| formula | symmetry | functional | remark | magnetic moment [μB per atom] |
|---|---|---|---|---|
| KPd₃Se₃ | Imma | r²SCAN+rVV10 | - | 0.0 |
| TlTe (thallium monotelluride) | P-62m | r²SCAN+rVV10 | - | 0.0 |
| Li₂Be(NH₂)₄ | I-42m | HSE06 | - | 0.0 |
| Tl₂AgSbSe₄ | C2/c | r²SCAN+rVV10 | - | 0.0 |
| La₂NbSiN₅ | Cc | r2SCAN | - | 0.0 |
| K2TaNbO6 | R3m | r2SCAN | - | 0.0 |
| SrCo₂O₆ | P-31m | r2SCAN | - | 0.4 |
| Nd2Ru2Al2B | I4/mmm | PBE | 4f moments left out | 0.0 |